At the r2SCAN+rVV10 level, monoclinic Cl6CuK2Li (P21/c, monoclinic) shows an energy above hull of 47 meV/atom, a cohesive energy of 3.12 eV/atom and a density of 2.56 g/cm³.

At the HSE level, rhombohedral HoInSe2 (R-3m, rhombohedral) (remark: 4f levels left out) shows a theoretical band gap of 1.10 eV.

According to r2SCAN+U shifted to the HSE06 gap, tetragonal F6NiSr2 (P42/mnm, tetragonal) has a refractive index at long wavelengths of 1.45, an electronic permittivity of 2.11, a refractive index at 589 nm of 1.46, a birefringence at long wavelengths of 0.022, a birefringence at 589 nm of 0.023 and a Abbe number of 85.

At the r²SCAN level, orthorhombic CuNd2O4 (Cmce, orthorhombic) shows a distance to the next valence band of its spin of 0.31 eV.

At the r²SCAN level, tetragonal Co2GaInMn2Ni2 (P-4m2, tetragonal) shows a quadrupole coupling size (Ni) of 1.50 MHz, a highest NQR line (Ni) of 0.764 MHz, a field gradient Vzz (In) of -0.44 ×10²¹ V/m², a field gradient's asymmetry (In) of 0.00, a quadrupole coupling size (In) of 8.23 MHz and a highest NQR line (In) of 1.37 MHz.

According to HSE, orthorhombic ORb2S3U (Immm, orthorhombic) has a theoretical least direct gap of 1.69 eV, a theoretical band gap with spin-orbit coupling of 1.33 eV and a theoretical least direct gap with spin-orbit coupling of 1.33 eV.

At the r2SCAN+U+rVV10 level, triclinic Br4FeKRb (P-1, triclinic) shows a volume of 33.8 Å³/atom.

According to r2SCAN+rVV10 shifted to the HSE06 gap, monoclinic CdPSbSn (Cc, monoclinic) has a refractive index at 589 nm (along c) of 3.56, a refractive index at 589 nm (along b) of 4.35 and a refractive index at 589 nm (perpendicular to the bc plane) of 4.55.